With HSE06 on r2SCAN geometries, we obtain for an O atom (bonded to 3 In at 2.09 to 2.16 Å) in low-density non-crystalline InGaZnO₄ (mass density 5.24 g/cm³) (undefected host, quenched structure no. 8) (remark: such values missed their lab check; a learned potential made the glass) a ¹⁷O QCC (C_Q) of 5.07 MHz. Calculations on HfCl4 adsorbed on methylated amorphous SiO₂ with 2.8 Si-CH₃/nm² and 1.4 OH/nm² (model of SiOCH) (1.45 nm² periodic slab, gas held at 10 Pa) with transition-state theory on r2SCAN+rVV10 (remark: not checked against measurements; one patch of a glass that a learned potential made; the slab may have a lower form) yield a base-10 logarithm of the equilibrium fractional coverage of the intact adsorbate at 250 °C, without reactions of -4.2.